{"formula": "tetragonal Cu2NbTi3", "sg": "P4/mmm", "xc": "WC+SOC", "D(E) averaged from about 0.2 eV below to about 0.2 eV above E_F [states/eV per atom]": 1.465}
{"formula": "tetragonal HfPd", "sg": "P4/nmm", "case": "+1.5% isotropic strain within the (110) plane", "xc": "v2-sregTM", "D(E) averaged from about 0.2 eV below to about 0.2 eV above E_F [states/eV per atom]": 0.853}